rev-vdW-DF2 on r2SCAN+rVV10 geometries run on densified non-crystalline SiO2, reaction Si-O + H2O → Si-OH + H-O of one molecule with one Si-O bond, mean over 3 typical bonds (remark: barely checked against measurements; the glass is a bond-switching model; probably about 0.2 eV too low, to judge by coupled cluster on molecules; at some sites the attacked bond doesn't fully break) finished: energy of the activated complex relative to the free gas and the bare glass = 1.63 eV
r2SCAN run on a-InGaZnO (In:Ga:Zn = 5:1:3), Zn atom (bonded to 3 O; to 4 O without the defect; 2.32 Å from the defect) at an O vacancy holding one H (charge +1; as H on metal; the missing O was bonded to 1 Ga and 2 Zn; nearest metals Ga at 1.8 Å, Zn at 2.0 Å, Zn at 2.3 Å, Zn at 2.9 Å and Zn at 3.2 Å) (remark: such values missed their lab check; a learned potential made the glass) finished: nuclear quadrupole coupling constant C_Q of ⁶⁷Zn = 46.5 MHz, electric field gradient asymmetry parameter = 0.67
r2SCAN+rVV10 run on clean Si(001)-2×1, band of the wag of H bonded to Ge and Si (mixed with the torsion of GeH2 bonded to Ge; one mode per cell) at the reacting site after the step Ge2H6(g) → Ge2H5* + H* (at neighbouring atoms of two dimers in one row (bare Si and bare Si)), 2.4 nm² cell (remark: the product may have lower forms) finished: share of the assigned vibration in the band = 56 %
r2SCAN+rVV10 run on Al_3/ML-WS2 (ML = monolayer), unreacted with the surface (remark: this method missed its lab check) finished: energy of the heaped or upright form less the flat-lying form = 0.21 eV